DFT results

When Mg5S2SeTe2 (R3m) is calculated with r2SCAN, the lowest optical phonon frequency at Γ (imaginary shown as negative) is 29.83 1/cm.
We ran PBEsol on Cu2 Nb1 Si4 Zr1 (P4mm) and found that its lowest optical phonon frequency at Γ (imaginary shown as negative) is 143.5 1/cm, its ρ_ab (phonon-limited, 300 K) is 15.78 uOhm cm, its e-ph resistivity at 300 K (I ∥ c) is 63.34 uOhm cm, its λ_e-ph is 0.180 and its electron mean free path (EMFP) at 300 K is 16.26 nm.